Simulation summary

When the (0001) surface of Cu2Cr3TaS8 in R-3m (ending in half a plane of S over Cu and, on the other side, ending in half a plane of S over S) is calculated with DFT-r2SCAN, the surface energy averaged over both terminations is 1.09 J m⁻² and the azimuthally averaged mean surface stress (tensile > 0) is -0.1 N/m. We ran DFT-r2SCAN on a (111)-oriented SmCu4Ag surface in F-43m (terminated by Ag over Cu and, on the other side, terminated by 3 Cu over Sm) and found that its surface energy averaged over both terminations is 1.47 J m⁻² and its azimuthally averaged mean surface stress (tensile > 0) is 0.7 N/m. When a (10-11)-oriented V4AlC2P surface in P-6m2 (terminated by V over C and, on the other side, terminated by P over V and C) is calculated with DFT-r2SCAN, the surface energy averaged over both terminations is 2.39 J m⁻² and the azimuthally averaged mean surface stress (tensile > 0) is 2.0 N/m. We ran DFT-r2SCAN on a (100)-oriented B2 ruthenium monoaluminide surface in Pm-3m (terminated by Al over Ru and, on the other side, terminated by Ru over Al) and found that its surface energy averaged over both terminations is 2.80 J m⁻² and its azimuthally averaged mean surface stress (tensile > 0) is 0.0 N/m. When a (100)-oriented Pd5HgSe surface in P4/mmm (terminated by Pd3Se over Pd2Hg and, on the other side, terminated by Pd2Hg over Pd3Se) is calculated with DFT-r2SCAN, the surface energy averaged over both terminations is 1.15 J m⁻² and the azimuthally averaged mean surface stress (tensile > 0) is 1.3 N/m. We ran DFT-r2SCAN on a (102)-oriented VMn2NiP2 surface in Pmc2_1 (terminated by P over V and, on the other side, terminated by P over Mn) and found that its surface energy averaged over both terminations is 1.37 J m⁻² and its azimuthally averaged mean surface stress (tensile > 0) is 1.2 N/m. We ran DFT-r2SCAN on a (100)-oriented BaMn3O6 surface in C2/m (terminated by Ba0.5MnO (out of BaMnO) over 2 O, BaMnO and 2 O and, on the other side, terminated by 0.5 Ba (out of BaMnO) over 2 O) and found that its surface energy averaged over both terminations is 0.98 J m⁻² and its azimuthally averaged mean surface stress (tensile > 0) is -0.3 N/m. We ran DFT-r2SCAN on the (01-12) face of niobium gallium carbide (Nb2GaC) in R3m (terminated by Ga over Nb and, on the other side, terminated by Nb over C, Nb and Ga) and found that its surface energy averaged over both terminations is 2.07 J m⁻² and its azimuthally averaged mean surface stress (tensile > 0) is 1.0 N/m. When a (001)-oriented V12CrSi3 surface in Pmmm (terminated by a half layer of V over V2Si and, on the other side, terminated by a half layer of V over V2Si and V) is calculated with DFT-r2SCAN, the surface energy averaged over both terminations is 2.64 J m⁻² and the azimuthally averaged mean surface stress (tensile > 0) is 1.9 N/m. When a (111)-oriented YbCu4Cd surface in F-43m (terminated by Cd over Cu and, on the other side, terminated by 3 Cu over Yb) is calculated with DFT-r2SCAN, the surface energy averaged over both terminations is 1.42 J m⁻² and the azimuthally averaged mean surface stress (tensile > 0) is 0.4 N/m. When a (100)-oriented ScPtGe surface in Pnma (terminated by 2 Sc over PtGe and, on the other side, terminated by PtGe over PtGe) is calculated with DFT-r2SCAN, the surface energy averaged over both terminations is 1.63 J m⁻² and the azimuthally averaged mean surface stress (tensile > 0) is 0.6 N/m. When a (110)-oriented ZrV3O9 surface in Cc (terminated by O over O, O and ZrVO and, on the other side, terminated by V over O) is calculated with r2SCAN+U, the surface energy averaged over both terminations is 0.66 J m⁻² and the azimuthally averaged mean surface stress (tensile > 0) is 0.1 N/m. When the (10-12) surface of SrHgSn in P63mc (ending in half a plane of Hg over Sn and 2 Sr and, on the other side, ending in half a plane of Hg over Sn) is calculated with DFT-r2SCAN, the surface energy averaged over both terminations is 0.68 J m⁻² and the azimuthally averaged mean surface stress (tensile > 0) is 0.6 N/m. We ran DFT-r2SCAN on a (103)-oriented Ba2TaO4 surface in I4/mmm (terminated by O over O and Ba and, on the other side, terminated by O over Ba) and found that its surface energy averaged over both terminations is 0.87 J m⁻² and its azimuthally averaged mean surface stress (tensile > 0) is -0.4 N/m. When the (110) surface of Zr8Co2IrCu in C222 (ending in Zr over Zr2CoIr and, on the other side, ending in Zr over Zr2CoCu) is calculated with DFT-r2SCAN, the surface energy averaged over both terminations is 1.92 J m⁻² and the azimuthally averaged mean surface stress (tensile > 0) is 1.5 N/m. When a (001)-oriented Cu2Ga2TeSe3 surface in C2 (terminated by Cu over Te and, on the other side, terminated by Se over Ga) is calculated with DFT-r2SCAN, the surface energy averaged over both terminations is 0.43 J m⁻² and the azimuthally averaged mean surface stress (tensile > 0) is 0.3 N/m. When the (20-1) face of Zn2O(SO4) in C2/m (terminated by 2 O over O and, on the other side, terminated by O over 2 Zn) is calculated with DFT-r2SCAN, the surface energy averaged over both terminations is 0.62 J m⁻², the ESS − EV (filled surface states) is 1.12 eV and the azimuthally averaged mean surface stress (tensile > 0) is 0.7 N/m. We ran r2SCAN+rVV10 on a (20-3)-oriented Mn2TaS6 surface in C2/m (terminated by S over S, TaS (out of TaS2), MnS (out of MnS2) and MnS2 and, on the other side, terminated by S (out of MnS2) over S (out of TaS2), S, Mn, S, Mn and TaS2) and found that its surface energy averaged over both terminations is 0.32 J m⁻² and its azimuthally averaged mean surface stress (tensile > 0) is 0.2 N/m. We ran DFT-r2SCAN on a (0001)-oriented HfCrC surface in P-62m (terminated by Hf3C over Cr3C2 and, on the other side, terminated by Cr3C2 over Hf3C) and found that its surface energy averaged over both terminations is 2.27 J m⁻² and its azimuthally averaged mean surface stress (tensile > 0) is 5.6 N/m. We ran DFT-r2SCAN on a (101)-oriented SrMgAu2Ga surface in I-4m2 (terminated by a half layer of Sr over Mg and, on the other side, terminated by a half layer of Sr over Ga) and found that its surface energy averaged over both terminations is 0.93 J m⁻² and its azimuthally averaged mean surface stress (tensile > 0) is 0.3 N/m. We ran r2SCAN+U on the (110) surface of Sr2MnSi2O7 in P-421m (ending in SiO over 2 O and, on the other side, ending in Sr over 2 O) and found that its surface energy averaged over both terminations is 1.17 J m⁻², its ESS − EV (filled surface states) is 0.17 eV, its depth of empty surface states below the conduction band minimum is 0.65 eV and its azimuthally averaged mean surface stress (tensile > 0) is -0.1 N/m. When a (001)-oriented Ta4FeP surface in P4/mcc (terminated by FeP over 4 Ta and, on the other side, terminated by 4 Ta over FeP) is calculated with DFT-r2SCAN, the surface energy averaged over both terminations is 2.53 J m⁻² and the azimuthally averaged mean surface stress (tensile > 0) is 2.9 N/m. We ran r2SCAN+rVV10 on a (20-1)-oriented Cd2Sn2SbP3 surface in C2 (terminated by a half layer of P over Sn and, on the other side, terminated by a half layer of P over Cd) and found that its surface energy averaged over both terminations is 0.79 J m⁻², its ESS − EV (filled surface states) is 0.17 eV and its azimuthally averaged mean surface stress (tensile > 0) is 0.2 N/m. When the (101) surface of Zr2NiPdCu2In2 in P-4m2 (ending in half a plane of In over NiPd and, on the other side, ending in half a plane of In over 2 Cu) is calculated with DFT-r2SCAN, the surface energy averaged over both terminations is 1.73 J m⁻² and the azimuthally averaged mean surface stress (tensile > 0) is 1.9 N/m. When a (011)-oriented CaV4O10 surface in Aem2 (terminated by 5 O over 2 V and, on the other side, terminated by 3 O over 2 O) is calculated with DFT-r2SCAN, the surface energy averaged over both terminations is 0.78 J m⁻² and the azimuthally averaged mean surface stress (tensile > 0) is 1.2 N/m. We ran DFT-r2SCAN on a (10-11)-oriented PdCrO2 delafossite surface (terminated by a half layer of Pd over a half layer of O, a half layer of Cr, a half layer of O and Pd and, on the other side, terminated by a half layer of O over a half layer of Cr, a half layer of O, a half layer of Pd and O) and found that its surface energy averaged over both terminations is 1.93 J m⁻² and its azimuthally averaged mean surface stress (tensile > 0) is 1.6 N/m. When a (01-12)-oriented Ba4TiRu3O12 surface in R-3m (terminated by BaO2 over O and, on the other side, terminated by BaO over BaO) is calculated with DFT-r2SCAN, the surface energy averaged over both terminations is 0.92 J m⁻² and the azimuthally averaged mean surface stress (tensile > 0) is 0.9 N/m. When a (0001)-oriented TmCuSi surface in P6_3/mmc (terminated by CuSi over Tm and, on the other side, terminated by Tm over CuSi) is calculated with DFT-r2SCAN, the surface energy averaged over both terminations is 1.91 J m⁻² and the azimuthally averaged mean surface stress (tensile > 0) is 1.7 N/m. When the (100) surface of Ti3WB4 in Pm (ending in Ti over B and B and, on the other side, ending in TiB over B) is calculated with DFT-r2SCAN, the surface energy averaged over both terminations is 3.58 J m⁻² and the azimuthally averaged mean surface stress (tensile > 0) is 1.9 N/m. We ran DFT-r2SCAN on a (0001)-oriented Zr6CoAs2 surface in P-62m (terminated by Zr3Co over Zr3As2 and, on the other side, terminated by Zr3As2 over Zr3Co) and found that its surface energy averaged over both terminations is 1.89 J m⁻² and its azimuthally averaged mean surface stress (tensile > 0) is 2.3 N/m. When the (110) surface of Hg2CdSeS2 in Cmc21 (ending in Hg2S2 over HgCdSeS and, on the other side, ending in HgCdSeS over HgCdSeS) is calculated with r2SCAN+rVV10, the surface energy averaged over both terminations is 0.34 J m⁻² and the azimuthally averaged mean surface stress (tensile > 0) is 0.2 N/m. We ran DFT-r2SCAN on a (001)-oriented Li4Nd3Ge4 surface in Immm (terminated by 2 Li over Ge and, on the other side, terminated by Nd over NdGe2) and found that its surface energy averaged over both terminations is 1.20 J m⁻² and its azimuthally averaged mean surface stress (tensile > 0) is 0.4 N/m.